Within r2SCAN+rVV10//rev-vdW-DF2, HF on TaSi2(10-12) with Si termination and an F precoverage of 19.6 per nm² (surface cell area 1.53 nm²) (remark: the same calculation in rev-vdW-DF2 missed its lab check on clean surfaces; the surface itself rearranges; the layer rearranges into a lower form than its reference; the layer has a lower arrangement that the search missed; may include a further rebuilding of the surface) is found to have an adsorption energy (negative if bound) of -0.77 eV. Within RPBE//rev-vdW-DF2, CH3Cl adsorbed on the Rh (100) facet (remark: the same calculation in rev-vdW-DF2 missed its lab check) is found to have an adsorption energy (negative if bound) of -0.01 eV and a formation energy (against CH4(g), HCl(g) and H2(g)) of 0.93 eV. RhF6 adsorbed on Si-terminated MnP-type RhSi(011) (axes b < a < c) precovered with 3.8 N(CH3)2 per nm² (surface cell area 1.58 nm²) was studied in r2SCAN+rVV10//rev-vdW-DF2 (remark: the same calculation in rev-vdW-DF2 missed its lab check on clean surfaces; the layer rearranges into a higher form than its reference, and a lower one may exist), where its adsorption energy (negative if bound) equals -7.48 eV. IrCl(CO)3 on the Al/Ir-terminated (110) surface of IrAl at an initial CH3CH(CH2)CH3 coverage of 2.0 nm⁻² (surface cell area 1.02 nm²) was studied in optB88-vdW//rev-vdW-DF2 (remark: the same calculation in rev-vdW-DF2 missed its lab check on clean surfaces; a bond is so stretched that an adsorbate may be little more than its pieces; an adsorbed state may be short-lived; it may split as it lands), where its adsorption energy (negative if bound) equals -3.46 eV. Within r2SCAN+rVV10//rev-vdW-DF2, Al(N(CH3)2)Cl2 adsorbed on Al/Ru-terminated RuAl(110) (remark: the same calculation in rev-vdW-DF2 missed its lab check; the slab's lower magnetic state isn't used) is found to have an adsorption energy (negative if bound) of -3.00 eV and a formation energy (against Al(s), CH4(g), NH3(g), HCl(g) and H2(g)) of -3.37 eV. HF on the Si-terminated IrSi(011) surface (axes b < a < c) with a precoverage of 10.2 F per nm² (surface cell area 1.57 nm²) was studied in optB88-vdW//rev-vdW-DF2 (remark: the same calculation in rev-vdW-DF2 missed its lab check on clean surfaces; the surface itself rearranges; the layer rearranges into a lower form than its reference; an adsorbed state may be short-lived; the layer has a lower arrangement that the search missed; the search may have missed a lower arrangement of the layer; may include a further rebuilding of the surface), where its adsorption energy (negative if bound) equals -0.31 eV and its change in adsorption energy from the clean surface (positive if weaker) equals 0.02 eV. adsorbed NiCl2 on the Ni-terminated δ-phase Ni2Si(100) slab (lattice parameters b < a < c) with a preadsorbed I coverage of 5.7 nm⁻² (surface cell area 1.05 nm²) was studied in r2SCAN+rVV10//rev-vdW-DF2 (remark: the same calculation in rev-vdW-DF2 missed its lab check on clean surfaces; it may split as it lands), where its adsorption energy (negative if bound) equals -3.63 eV and its change in adsorption energy from the clean surface (positive if weaker) equals 0.06 eV. Within optB88-vdW//rev-vdW-DF2, Ni(iPr-amd)2 adsorbed on Al/Ni-terminated NiAl(110) precovered with 12.2 Al per nm² (1.64 nm² cell, iPr-amd: N,N'-diisopropylacetamidinate) (remark: the same calculation in rev-vdW-DF2 missed its lab check on clean surfaces; the surface itself rearranges) is found to have an adsorption energy (negative if bound) of -3.86 eV.